At the r²SCAN+rVV10 level, t-ZrO$_{2}$:Sr (P42/nmc) with 9.38% Sr on the cation sublattice and 4.69% charge-compensating V_O on the O sublattice (stress-free, one quasi-random Zr29Sr3O61 cell) (remark: not checked against measurements; the tetragonal cell is distorted, and is tetragonal only on average; the cell is held, and may deform if free; nearer to cubic than to tetragonal) shows a mean high-frequency relative permittivity of 4.90.
At the LDA level, tetragonal Hf$_{0.5}$Zr$_{0.5}$O$_{2}$ (P42/nmc) (clamped to the polar phase's (011) plane at -1% biaxial strain, in its own lowest orientation, one quasi-random Hf16Zr16O64 cell) (remark: not checked against measurements) shows a mean high-frequency relative permittivity of 5.39.
According to r²SCAN+rVV10, tetragonal (P42/nmc) HfO2 with Y on 6.25% of the cation sites and compensating vacancies on 1.56% of the O sites (clamped to the polar phase's (111) plane at -3% biaxial strain, in its own lowest orientation, one quasi-random Hf30Y2O63 cell) (remark: not checked against measurements; the tetragonal cell is distorted, and is tetragonal only on average) has a mean high-frequency relative permittivity of 4.55.
At the HSE06 level, t-Hf$_{0.5}$Zr$_{0.5}$O$_{2}$:Sc (P42/nmc) with 18.8% Sc on the cation sublattice and 4.69% charge-compensating V_O on the O sublattice (stress-free, one quasi-random Hf13Zr13Sc6O61 cell) (remark: not checked against measurements; the tetragonal cell is distorted, and is tetragonal only on average; nearer to cubic than to tetragonal) shows a mean high-frequency relative permittivity of 4.47.
At the r²SCAN level, polar orthorhombic (Pca21) ZrO2 with Sm on 18.8% of the cation sites and compensating vacancies on 4.69% of the O sites (stress-free, one quasi-random Zr26Sm6O61 cell) (remark: not checked against measurements; the polar phase is strongly distorted) shows a mean high-frequency relative permittivity of 4.83.
At the r²SCAN level, tetragonal (P42/nmc) Hf0.5Zr0.5O2 with Ga on 6.25% of the cation sites and compensating vacancies on 1.56% of the O sites (clamped to the polar phase's (001) plane at 0% biaxial strain, in its own lowest orientation, one quasi-random Hf15Zr15Ga2O63 cell) (remark: not checked against measurements; the tetragonal cell is distorted, and is tetragonal only on average) shows a mean high-frequency relative permittivity of 4.80.
At the r²SCAN level, the polar Pca2₁ phase of HfO$_{2}$ with 3.12 cat.% Lu and 3.12 cat.% Ta (stress-free, one quasi-random Hf30LuTaO64 cell) (remark: not checked against measurements) shows a mean high-frequency relative permittivity of 4.72.
At the r²SCAN+rVV10 level, tetragonal Hf$_{0.5}$Zr$_{0.5}$O$_{2}$ in P42/nmc with Al at 6.25% of the cation sites, compensating O vacancies at 1.56% and non-compensating O vacancies at 3.12% of the O sites (stress-free, one quasi-random Hf15Zr15Al2O61 cell) (remark: not checked against measurements; the cell is held, and may deform if free) shows a mean high-frequency relative permittivity of 5.18.
At the r²SCAN level, t-ZrO$_{2}$:Gd (P42/nmc) with 18.8% Gd on the cation sublattice and 4.69% charge-compensating V_O on the O sublattice (stress-free, one quasi-random Zr26Gd6O61 cell) (remark: not checked against measurements; the tetragonal cell is distorted, and is tetragonal only on average; nearer to cubic than to tetragonal) shows a mean high-frequency relative permittivity of 4.87.
At the PBEsol level, t-HfO$_{2}$:Al (P42/nmc) with 12.5% Al on the cation sublattice and 3.12% charge-compensating V_O on the O sublattice (stress-free, one quasi-random Hf28Al4O62 cell) (remark: not checked against measurements; the tetragonal cell is distorted, and is tetragonal only on average) shows a mean high-frequency relative permittivity of 4.85.
According to LDA, polar orthorhombic (Pca21) HfO2 with Al on 6.25% of the cation sites and compensating vacancies on 1.56% of the O sites (stress-free, one quasi-random Hf30Al2O63 cell) (remark: not checked against measurements) has a mean high-frequency relative permittivity of 5.05.
According to r²SCAN, monoclinic (P21/c) Hf0.5Zr0.5O2 with Ge on 9.38% of the cation sites (stress-free, one quasi-random Zr15Hf14Ge3O64 cell) (remark: not checked against measurements) has a mean high-frequency relative permittivity of 4.65.
At the PBEsol level, polar Pca2₁ ZrO$_{2}$ containing Er on 18.8% of cation sites together with compensating O-site vacancies on 4.69% of O sites (stress-free, one quasi-random Zr26Er6O61 cell) (remark: not checked against measurements; the polar phase is strongly distorted; a more distorted form of the stress-free polar phase is lower) shows a mean high-frequency relative permittivity of 5.24.
At the HSE06 level, polar Pca2₁ Hf$_{0.5}$Zr$_{0.5}$O$_{2}$ containing Y on 12.5% of cation sites together with compensating O-site vacancies on 3.12% of O sites (stress-free, one quasi-random Hf14Zr14Y4O62 cell) (remark: not checked against measurements) shows a mean high-frequency relative permittivity of 4.40.
At the LDA level, tetragonal (P42/nmc) Hf0.5Zr0.5O2 with La on 6.25% of the cation sites, Ga on 6.25% of the cation sites and compensating vacancies on 3.12% of the O sites (stress-free, one quasi-random Hf14Zr14La2Ga2O62 cell) (remark: not checked against measurements; the tetragonal cell is distorted, and is tetragonal only on average; the cell is held, and may deform if free) shows a mean high-frequency relative permittivity of 5.24.
At the HSE06 level, tetragonal (P42/nmc) Hf0.5Zr0.5O2 with La on 6.25% of the cation sites, Ge on 3.12% of the cation sites and compensating vacancies on 1.56% of the O sites (stress-free, one quasi-random Zr15Hf14La2GeO63 cell) (remark: not checked against measurements) shows a mean high-frequency relative permittivity of 4.53.
At the r²SCAN+rVV10 level, t-HfO$_{2}$:In (P42/nmc) with 6.25% In on the cation sublattice and 1.56% charge-compensating V_O on the O sublattice (clamped to the polar phase's (001) plane at 0% biaxial strain, in its own lowest orientation, one quasi-random Hf30In2O63 cell) (remark: not checked against measurements; the tetragonal cell is distorted, and is tetragonal only on average) shows a mean high-frequency relative permittivity of 4.69.
According to r²SCAN, tetragonal (P42/nmc) HfO$_{2}$ co-doped with La on 6.25% and Al on 6.25% of the cation sites, with compensating vacancies on 3.12% of the O sites (stress-free, one quasi-random Hf28La2Al2O62 cell) (remark: not checked against measurements; the tetragonal cell is distorted, and is tetragonal only on average) has a mean high-frequency relative permittivity of 4.61.
At the r²SCAN level, Sn-doped polar orthorhombic ZrO$_{2}$ (Pca2₁) with Sn on 18.8% of cation sites (stress-free, one quasi-random Zr26Sn6O64 cell) (remark: not checked against measurements) shows a mean high-frequency relative permittivity of 4.89.
According to r²SCAN, t-ZrO$_{2}$:Al (P42/nmc) with 6.25% Al on the cation sublattice and 1.56% charge-compensating V_O on the O sublattice (clamped to the polar phase's (001) plane at +1% biaxial strain, in its own lowest orientation, one quasi-random Zr30Al2O63 cell) (remark: not checked against measurements; the tetragonal cell is distorted, and is tetragonal only on average) has a mean high-frequency relative permittivity of 4.70.
At the PBEsol level, the polar Pca2₁ phase of Hf$_{0.5}$Zr$_{0.5}$O$_{2}$ with 6.25 cat.% In and 6.25 cat.% Ta (stress-free, one quasi-random Hf14Zr14In2Ta2O64 cell) (remark: not checked against measurements) shows a mean high-frequency relative permittivity of 5.37.
At the r²SCAN+rVV10 level, tetragonal (P42/nmc) HfO2 with Er on 6.25% of the cation sites and compensating vacancies on 1.56% of the O sites (clamped to the polar phase's (001) plane at 0% biaxial strain, in its own lowest orientation, one quasi-random Hf30Er2O63 cell) (remark: not checked against measurements; the tetragonal cell is distorted, and is tetragonal only on average) shows a mean high-frequency relative permittivity of 4.68.
According to r²SCAN+rVV10, P42/nmc Hf$_{0.25}$Zr$_{0.75}$O$_{2}$ containing 6.25% uncompensated V_O per O site (stress-free, one quasi-random Zr24Hf8O60 cell) (remark: not checked against measurements) has a mean high-frequency relative permittivity of 5.98.
According to r²SCAN, tetragonal P42/nmc Hf$_{0.5}$Zr$_{0.5}$O$_{2}$ with Y substituting 6.25% of the cation sites and F substituting 3.12% of the anion sites (stress-free, one quasi-random Hf15Zr15Y2O62F2 cell) (remark: not checked against measurements; the tetragonal cell is distorted, and is tetragonal only on average; the atoms moved further after the cell was relaxed, which leaves some stress) has a mean high-frequency relative permittivity of 4.77.
According to PBEsol, Ce-doped tetragonal ZrO$_{2}$ (P42/nmc) with 6.25% of the cation sites substituted (clamped to the polar phase's (111) plane at +3% biaxial strain, in its own lowest orientation, one quasi-random Zr30Ce2O64 cell) (remark: not checked against measurements; the tetragonal cell is distorted, and is tetragonal only on average) has a mean high-frequency relative permittivity of 5.66.
According to PBEsol, tetragonal (P42/nmc) ZrO2 with N on 3.12% of the anion sites and F on 3.12% of the anion sites (stress-free, Zr32O60N2F2 cell) (remark: not checked against measurements) has a mean high-frequency relative permittivity of 5.61.
According to PBEsol, t-ZrO$_{2}$:Lu (P42/nmc) with 12.5% Lu on the cation sublattice and 3.12% charge-compensating V_O on the O sublattice (stress-free, one quasi-random Zr28Lu4O62 cell) (remark: not checked against measurements) has a mean high-frequency relative permittivity of 5.42.
According to PBEsol, Al,Ga-codoped m-Hf$_{0.5}$Zr$_{0.5}$O$_{2}$ (P21/c), 3.12% Al and 3.12% Ga per cation site, compensating V_O on 1.56% of O sites (stress-free, one quasi-random Hf15Zr15AlGaO63 cell) (remark: not checked against measurements) has a mean high-frequency relative permittivity of 5.03.
According to HSE06, polar orthorhombic (Pca21) Hf0.5Zr0.5O2 with La on 12.5% of the cation sites, Si on 6.25% of the cation sites and compensating vacancies on 3.12% of the O sites (stress-free, one quasi-random Hf13Zr13La4Si2O62 cell) (remark: not checked against measurements; the polar phase is strongly distorted) has a mean high-frequency relative permittivity of 4.31.
At the r²SCAN+rVV10 level, Sr-doped m-Hf$_{0.5}$Zr$_{0.5}$O$_{2}$ (P21/c), 9.38 cat% Sr, with 4.69% compensating O vacancies (stress-free, one quasi-random Zr15Hf14Sr3O61 cell) (remark: not checked against measurements) shows a mean high-frequency relative permittivity of 4.58.
At the r²SCAN level, Si-doped o-HfO$_{2}$ (Pca2₁) at 12.5% of the cation sites, with the dopants layered in successive adjacent cation planes perpendicular to a (stress-free, Hf28Si4O64 cell) (remark: not checked against measurements) shows a mean high-frequency relative permittivity of 4.58.
At the PBEsol level, t-Hf$_{0.5}$Zr$_{0.5}$O$_{2}$:Yb (P42/nmc) with 12.5% Yb on the cation sublattice and 3.12% charge-compensating V_O on the O sublattice (stress-free, one quasi-random Hf14Zr14Yb4O62 cell) (remark: not checked against measurements; the tetragonal cell is distorted, and is tetragonal only on average) shows a mean high-frequency relative permittivity of 5.23.